DFT results

Calculations on the reaction AlEt3 → AlEt2* + Et* (AlEt3 = triethylaluminium) at a full inhibitor layer of (dimethylamino)trimethylsilane (bound by SiMe3(NMe2) → SiC5H14N* + ½ H2; 1.9 per nm²), less one molecule per cell, on Ru (0001), bare (1.57 nm² cell, gas at 10 Pa) with transition-state theory on optB88-vdW//r2SCAN+rVV10 (remark: not checked against measurements; other bonds change too; the product can fall back, so it assumes a further step that takes 1 s; with estimated vibrations) yield a log10 of net reaction events per site per second at 150 °C, disregarding competing reactions of 2.7, a log10 of net reaction events per site per second at 250 °C, disregarding competing reactions of 2.2 and a log10 of net reaction events per site per second at 350 °C, disregarding competing reactions of 1.8.
With transition-state theory on optB88-vdW//r2SCAN+rVV10, we obtain for the reaction PH2(tBu) → C4H10P* + H* (by P-H scission, with the H going to the surface's O, opening one of the surface's Si-O bonds; PH2(tBu) = (tert-butyl)phosphine) on a-SiO₂ (4.1 OH/nm²) (1.45 nm² cell, gas at 10 Pa) (remark: r2SCAN+rVV10 missed its lab check on sticking probabilities; a lower path may exist; one patch of a glass that a learned potential made; the product can fall back, so it assumes a further step that takes 1 s; the slab has a lower form; with estimated vibrations) a log10 of net reaction events per site per second at 150 °C, disregarding competing reactions of -20.3, a log10 of net reaction events per site per second at 250 °C, disregarding competing reactions of -18.7, a log10 of net reaction events per site per second at 350 °C, disregarding competing reactions of -18.0 and a log10 of net reaction events per site per second at 450 °C, disregarding competing reactions of -17.5.
With transition-state theory on ωB97M-V//r2SCAN+rVV10, we obtain for the reaction BuNH2 → C4H10N* + H* (by N-H scission, opening one of the surface's Si-N bonds; BuNH2 = butylamine) on a-Si₃N₄ with 4.3 NH₂/nm² and 4.3 NH/nm² (1.16 nm² cell, gas at 10 Pa) (remark: r2SCAN+rVV10 missed its lab check on sticking probabilities; its edge-sharing tetrahedra may be unusually reactive; one patch of a glass that a learned potential made; the product can fall back, so it assumes a further step that takes 1 s; the slab has a lower form; with estimated vibrations) a log10 of net reaction events per site per second at 150 °C, disregarding competing reactions of -11.4, a log10 of net reaction events per site per second at 250 °C, disregarding competing reactions of -9.6, a log10 of net reaction events per site per second at 350 °C, disregarding competing reactions of -10.0 and a log10 of net reaction events per site per second at 450 °C, disregarding competing reactions of -10.6.
Calculations on the reaction Mo(CO)6 → Mo(CO)5* + CO at a full inhibitor layer of iodoethane (bound by EtI + H* → C2H5* + HI; 4.5 per nm²) on amorphous Al2O3 with 7.2 OH per nm² (1.11 nm² cell, gas at 10 Pa) with transition-state theory on HSE06-D3(BJ)//r2SCAN+rVV10 (remark: not checked against measurements; no saddle was found; one patch of a glass that a learned potential made; the products lie above the transition state; the slab has a lower form; with estimated vibrations) yield a log10 of net reaction events per site per second at 150 °C, disregarding competing reactions of -18.8, a log10 of net reaction events per site per second at 250 °C, disregarding competing reactions of -15.2 and a log10 of net reaction events per site per second at 350 °C, disregarding competing reactions of -12.7.
With transition-state theory on HSE06-D3(BJ)//r2SCAN+rVV10, we obtain for the reaction O-[C3H9Si]* + Hf(NMe2)4 → O-Hf(NMe2)3* + [C3H9Si]NMe2 (Hf(NMe2)4 = tetrakis(dimethylamido)hafnium) at a full inhibitor layer of (diethylamino)trimethylsilane (bound by SiMe3(NEt2) + H* → SiC3H9* + C4H11N; 2.5 per nm²), less one molecule per cell, on a-HfO₂ (6.7 OH/nm²) (1.19 nm² cell, gas at 10 Pa) (remark: not checked against measurements; an unconfirmed saddle; one patch of a glass that a learned potential made; other bonds change too; with estimated vibrations) a log10 of net reaction events per site per second at 150 °C, disregarding competing reactions of -14.0, a log10 of net reaction events per site per second at 250 °C, disregarding competing reactions of -12.8 and a log10 of net reaction events per site per second at 350 °C, disregarding competing reactions of -11.9.
Calculations on the reaction Mo(NMe2)4 → Mo(NMe2)3* + NMe2* (Mo(NMe2)4 = tetrakis(dimethylamido)molybdenum) at a full inhibitor layer of (dimethylamino)trimethylsilane (bound by SiMe3(NMe2) → SiC5H14N* + ½ H2; 2.0 per nm²) on bare W(110) (1.48 nm² cell, gas at 10 Pa) with transition-state theory on optB88-vdW//r2SCAN+rVV10 (remark: not checked against measurements; a product has no bond to the surface, and might desorb; the inhibitors move aside, over an unknown barrier; the product can fall back, so it assumes a further step that takes 1 s; with estimated vibrations) yield a log10 of net reaction events per site per second at 150 °C, disregarding competing reactions of -25.9, a log10 of net reaction events per site per second at 250 °C, disregarding competing reactions of -22.5 and a log10 of net reaction events per site per second at 350 °C, disregarding competing reactions of -21.5.